Calculated properties

crystal  symmetry  case  functional  result
(100)-oriented half-Heusler RuHfSb surface  -  -  r²SCAN  specific surface energy 1.52 J/m²
LiLaBi2  P4/nmm  (111) surface  r²SCAN  specific surface energy 0.72 J/m²
perovskite RuCaO3  -  -  r²SCAN  maximum local magnetic moment 1.13 μ_B; spontaneous magnetization 0.41 T; unsigned degree of spin polarisation at E_F 100 %; FM stabilisation energy against the most favourable competing order 35.7 meV per magnetic atom
CaSbF5  Cmcm  (110) surface  r2SCAN+rVV10  VBM depth below vacuum 7.58 eV